formula, space group, case, method, remark, result
monoclinic HfO2, P21/c, "N on O's site, threefold O site, charge +4, 1 unpaired electron, N relaxed off the site, like an interstitial beside a vacancy, no free-carrier scattering, averaged over directions", HSE06 (partly with r2SCAN force constants) + T-matrix and Boltzmann transport, the same calculation in r2SCAN missed its lab check on dopants that give free carriers; the defect's scattering is probably a little low; leaves out scattering by the defect's spin or reorientation; the host's anharmonic force constants fit less well than usual, defect concentration n_d that lowers κ_L by 10% at 300 K 2.5e+19 cm^-3; defect concentration n_d that lowers κ_L by 50% at 300 K 3.7e+20 cm^-3
bixbyite In2O3, Ia-3, "Cd on In's site, C2-symmetric In site, charge -1, no free-carrier scattering, 1e20 defects/cm³, 300 K, relaxation-time approximation", r2SCAN + T-matrix and Boltzmann transport, this method missed its lab check on dopants that give free carriers; the defect's scattering is probably a little low, ν at 50% cumulative κ_L 1.5 THz; MFP at the 50% point of the phonon thermal conductivity accumulation function 120 nm